When one Br atom on free-standing graphene with a divacancy (where the atom lands) is calculated with r²SCAN+rVV10 (remark: the spin state depends on the k-mesh), the total spin moment Ms is 0.00 Bohr magnetons.
When C on N's site beside a vacancy of N in free-standing monolayer h-BN is calculated with DFT-HSE06 (remark: such sites, shapes and spins missed their lab check), the net magnetic moment from spin at q = +1 is 1 Bohr magnetons, the nearest-neighbour C–B distance in charge state +1 is 1.50 Å, the QB(C) at q = +1 is -2.12 e, the net magnetic moment from spin at q = 0 is 0.0 Bohr magnetons, the nearest-neighbour C–B distance in charge state 0 is 1.42 Å and the QB(C) at q = 0 is -2.61 e.
When interstitial-type O defect near the boundary of non-crystalline HfO2 on non-crystalline In2O3 (1.1 Å into the amorphous In2O3 from interface 2, bonded to 2 In + 1 O at charge +2, bonded to 1 Hf + 3 In at charge -2) is calculated with DFT-HSE06 (remark: one site in one model; the defect moves or rebonds away from this site), the total spin magnetic moment (q = -1) is 1 Bohr magnetons, the shortest bond length of the O atom, to In, charge state -1 is 2.080 Å, the intrinsic atomic orbital (IAO) partial charge of O in charge state -1 is -0.80 e and the Hirshfeld spin moment of the O atom carrying the most spin, charge state -1 is 0.49 Bohr magnetons.
We ran DFT-HSE06 on a near-interfacial silicon vacancy in a SiO2/Si0.75Ge0.25 heterostructure ((110) orientation, Si0.75Ge0.25 strained in plane to match silicon) (at a depth of 2.6 Å in the Si0.75Ge0.25 from interface 2, with 2 Ge + 2 Si as nearest neighbors) (remark: one site in one model) and found that its total spin magnetic moment (q = 0) is 0.00 Bohr magnetons and its nearest Ge–Ge spacing across the vacancy for q = 0 is 3.07 Å.
When missing O atom near the interface of amorphous La2O3 with amorphous HfO2 (interface 2, depth 4.1 Å into a-HfO2, 3 hafnium neighbors) is calculated with DFT-HSE06 (remark: one site in one model), the total spin magnetic moment (q = +1) is 1 Bohr magnetons, the nearest Hf–Hf spacing across the vacancy for q = +1 is 3.55 Å and the Hirshfeld spin moment of the Hf atom carrying the most spin, charge state +1 is 0.28 Bohr magnetons.
We ran DFT-HSE06 on In_Hf near the a-HfO2/a-InGaZnO4 interface (interface 1, depth 1.5 Å into a-HfO2, 6 oxygen neighbors) (remark: one site in one model) and found that its total spin magnetic moment (q = -1) is 0.00 Bohr magnetons, its shortest bond length of the In atom, to O, charge state -1 is 2.075 Å and its intrinsic atomic orbital (IAO) partial charge of In in charge state -1 is 1.18 e.
We ran DFT-r2SCAN on interstitial Y in amorphous AlN (q = +1, cell-to-cell mean) (remark: a learned potential made the glass) and found that its total magnetic moment in the initial state of migration is 0.0 Bohr magnetons, its nearest-neighbor distance of Y in the initial state of migration is 2.26 Å and its strain energy of the amorphous host at the initial state of the hop is 7.05 eV.
When C substituting for O together with added H near the amorphous SiO2/amorphous InGaZnO4 interface (structural model 2) (3.4 Å from interface 2 on the amorphous InGaZnO4 side) is calculated with DFT-HSE06 (remark: one site in one model), the total spin magnetic moment (q = +3) is 0.00 Bohr magnetons.
We ran DFT-HSE06 on a Si vacancy near the interface of SiO2 on 4H-SiC(1-100) (3.8 Å into the 4H-SiC from interface 2, at a site bonded to 4 C) (remark: one site in one model) and found that its total spin magnetic moment (q = -2) is 2 Bohr magnetons, its nearest C–C spacing across the vacancy for q = -2 is 3.33 Å and its Hirshfeld spin moment of the C atom carrying the most spin, charge state -2 is 0.51 Bohr magnetons.
When oxygen-vacancy–fluorine complex near the interface of an amorphous La2O3 film on amorphous SiO2 (3.1 Å from interface 1 on the amorphous La2O3 side) is calculated with DFT-HSE06 (remark: one site in one model), the total spin magnetic moment (q = -1) is 0.00 Bohr magnetons, the shortest bond length of the F atom, to La, charge state -1 is 2.363 Å, the intrinsic atomic orbital (IAO) partial charge of F in charge state -1 is -0.49 e and the Hirshfeld spin moment of the La atom carrying the most spin, charge state -1 is 0.12 Bohr magnetons.
When a Ga vacancy with added 3 H near the interface of Al2O3 on As-terminated In0.5Ga0.5As(001) (depth 5.4 Å in the In0.5Ga0.5As, upper As-terminated (001) face against Al2O3, interface 1) is calculated with DFT-HSE06 (remark: one site in one model), the total spin magnetic moment (q = 0) is 0.00 Bohr magnetons.
When C_O with added H near the a-Al2O3/a-InGaZnO4 interface (6.3 Å from interface 2 on the amorphous InGaZnO4 side) is calculated with DFT-HSE06 (remark: one site in one model; its depth differs with its charge), the total spin magnetic moment (q = +2) is 1 Bohr magnetons and the Hirshfeld spin moment of the C atom carrying the most spin, charge state +2 is 0.38 Bohr magnetons.
We ran DFT-HSE06 on a Si dangling bond (backed by three Si, a model of the Pb1 centre) with Al in place of the Si near the interface of Si4O5N2 on Si(001) (located in Si, interface 2 at a distance of 1.1 Å) (remark: one site in one model) and found that its total spin magnetic moment (q = +2) is 0.00 Bohr magnetons, its shortest bond length of the Al atom, to O, charge state +2 is 1.862 Å and its intrinsic atomic orbital (IAO) partial charge of Al in charge state +2 is 0.65 e.
We ran DFT-HSE06 on W on Zn's site with added H near the interface of amorphous HfO2 on amorphous InGaZn4O7 (2.7 Å into the amorphous InGaZn4O7 from interface 1) (remark: one site in one model) and found that its total spin magnetic moment (q = +3) is 0.00 Bohr magnetons.
When gallium occupying an arsenic lattice site near the interface of Al2O3 on As-terminated GaAs(001) (9.4 Å into the GaAs from interface 2, the lower As-terminated (001) face of GaAs against Al2O3, at a site bonded to 4 Ga) is calculated with DFT-HSE06 (remark: one site in one model), the total spin magnetic moment (q = -1) is 1 Bohr magnetons, the minimum bond length at the Ga atom (Ga–Ga bond), charge state -1 is 2.385 Å, the intrinsic atomic orbital (IAO) partial charge of Ga in charge state -1 is -0.28 e and the Hirshfeld spin moment of the Ga atom carrying the most spin, charge state -1 is 0.22 Bohr magnetons.
When N on O's site with added H near the interface of amorphous HfO2 on amorphous In3GaZn2O8 (0.5 Å into the amorphous In3GaZn2O8 from interface 1) is calculated with DFT-HSE06 (remark: one site in one model; the passivant doesn't stay bonded at the defect), the total spin magnetic moment (q = +5) is 1 Bohr magnetons and the Hirshfeld spin moment of the N atom carrying the most spin, charge state +5 is 0.60 Bohr magnetons.